When a pair of substitutional Mn and S atoms on the Cu sublattice of cubic copper in Fm-3m (separated by 2.50 Å, their lattice sites by 2.53 Å, 4 host atoms adjacent to both, 108-site supercell) is calculated with r²SCAN, the μ(Mn) is 3.91 μB and the μ(S) is 0.00 μB.
When a Mn-on-Mo substitution in orthorhombic dimolybdenum carbide in Pbcn is calculated with optB86b-vdW on r2SCAN geometries, the μ(Mn) is 2.36 μB.
When the Mn impurity on the (110) surface of cubic tungsten in Im-3m (Mn embedded in the topmost layer at the base of the step, replacing one W, Mn–Mn spacing 8.2 Å along the step, steps running along [1-11] between 11.6 Å terraces on non-reconstructed vicinal (5 4 -1)) is calculated with r2SCAN+rVV10 on rescaled PBEsol geometries (remark: relaxed with another moment than this method's), the μ(Mn) is 3.0 μB.
We ran r2SCAN+rVV10 on rescaled PBEsol geometries on the solute Mn on the (0001) surface of Ru in P63/mmc (unreconstructed, with the B step (close-packed, with a triangular microfacet), on the vicinal (01-19) surface with terraces 10.5 Å wide on average, between A and B steps in turn, one Mn per 8.1 Å of step, with Mn in place of a top-layer Ru atom in the terrace's middle) (remark: relaxed with another moment than this method's; this functional magnetizes the slab) and found that its μ(Mn) is 3.8 μB.
We ran RPBE on r2SCAN geometries on Mn diffusion by exchange with a vacancy in hexagonal osmium in P6_3/mmc (Os-site substitutional–vacancy pair, vacancy also on the Os site) and found that its m_Mn, lowest-energy state is 2.20 μB.